Computed values

- alpha-NaAlO2 in R-3m, rhombohedral: r2SCAN hole self-trapping energy 0.77 eV, depth of the in-gap state of the self-trapped hole 2.19 eV
- CmAs in Fm-3m: r2SCAN D_calc 10.21 g/cc, crystal binding energy relative to isolated atoms 4.94 eV per atom, density of states at the Fermi level 0.072 per eV per atom